Calculated properties

compound; space group; system; functional; remark; result; experiment
AlZn; P63/mmc; -; r2SCAN+rVV10; -; net magnetic moment μ 0.00 Bohr magnetons per atom; -
L12 AlCu3; -; -; r2SCAN meta-GGA; -; ΔEf -0.19 eV atom⁻¹; AlCu3 (phase not stated): formation enthalpy = -16.8 kcal/mol (298 K)
BiSnW8; P4/mmm; -; r2SCAN+rVV10; -; mean atomic volume 18.3 Å^3/atom; -
Sn2TiO6; Cmm2; -; HSE06 hybrid DFT; -; "calculated min. direct gap 3.71 eV; calculated band gap in the presence of spin-orbit coupling 3.71 eV; volumetric mass density 6.11 g/cm^3; energy relative to competing phases 28 meV atom⁻¹"; -
Ga3CuP2S2; P-4m2; -; r2SCAN meta-GGA; -; ion-clamped dielectric constant (r²SCAN) 8.51; -
Ta2MoBSb; Cmcm; -; r2SCAN+rVV10; -; "volumetric mass density 11.28 g/cm^3; energy relative to competing phases 229 meV atom⁻¹; energy of cohesion 6.57 eV atom⁻¹; total DOS at the Fermi energy 0.30 per eV per atom"; -
InBe2PN4; I-42m; -; r2SCAN+rVV10; -; bulk modulus B 208 GPa; -
CaMg3Si4O12; P2/c; -; r2SCAN meta-GGA; -; mean atomic volume 10.9 Å^3/atom; -
ordered Cs0.5Rb0.5In0.5Ga0.5O2; I-4; point defect Zn_Ga; derived from HSE06, and from the study of a defect (r2SCAN, against HSE06's band edges, with one trapped carrier's self-interaction removed); -; energy distance of the dopant acceptor level from the valence or conduction band edge, whichever is closer 1.68 eV; -
BaLaMgSbO6; Pc; -; GGA-PBEsol; -; bulk modulus B 130 GPa; -
VScO4; P-1; -; r2SCAN meta-GGA; -; "volumetric mass density 3.13 g/cm^3; energy relative to competing phases 22 meV atom⁻¹; energy of cohesion 6.46 eV atom⁻¹"; VScO4 (I41/amd): density = 3600 kg/m³
ordered PbZr0.4Ti0.6O3; Pmm2; -; r2SCAN meta-GGA; -; "volumetric mass density 7.76 g/cm^3; energy relative to competing phases 27 meV atom⁻¹; energy of cohesion 5.88 eV atom⁻¹"; -
V2SnI6; R3m; -; HSE06 hybrid DFT; -; calculated band-gap energy 2.55 eV; -
Ni20Mo3B6; Imm2; -; r2SCAN meta-GGA; -; net magnetic moment μ 0.00 Bohr magnetons per atom; -
Al3NiTa2; P63/mmc; -; r2SCAN meta-GGA; -; "root mean square Fermi velocity 4.16 10⁵ m/s; a-axis plasma frequency 2.32 eV; unscreened plasma frequency along b 2.32 eV; intraband plasma frequency for c-axis polarisation 4.11 eV"; -
Ti4Rb2O9; P63/m; -; r2SCAN meta-GGA; -; ΔEf -3.06 eV atom⁻¹; -
Al15ZrHfPa3Lu20C32(001); Cm; -; r2SCAN meta-GGA; on the ZrAl7 side of (001), C next to Zr, H to C; EFS(CH4 dissociation, adjacent fragments, r²SCAN) -0.28 eV; -
In2Ir2Sc3Dy5; F-43m; -; GGA-PBEsol; -; bulk modulus B 76 GPa; -
GdLa; P63/mmc; -; r2SCAN meta-GGA; -; net magnetic moment μ 0.00 Bohr magnetons per atom; -
RbCuGaAlS4; C2/c; -; HSE06 hybrid DFT; -; calculated min. direct gap 2.90 eV; -
Bi2Ag37; C2/m; -; r2SCAN meta-GGA; -; calculated band-gap energy 0.00 eV; -
pseudowollastonite-type BaGeO3; -; carriers: electrons; HSE06 hybrid DFT; -; "effective mass m* of electrons along the axis of smallest mass from the HSE06 hybrid functional 0.45 m_0; maximum eigenvalue of the electron effective mass tensor at the HSE06 level 0.47 m_0; assured electron density-of-states effective mass (HSE06) 0.45 m_0; HSE06 Fermi surface complexity factor for electrons 1; assured Fermi surface complexity factor for electrons from HSE06 1; smallest HSE06-calculated vertical energy difference between the electron band and the next band near the CB edge 1.24 eV"; -
Pd3CuCsSe4(11-22); P3m1; -; r2SCAN+rVV10; may be polar; surface energy 0.58 J m⁻²; -
CuPdBa6(2-1-12); P-31c; -; r2SCAN meta-GGA; -; surface energy 0.38 J m⁻²; -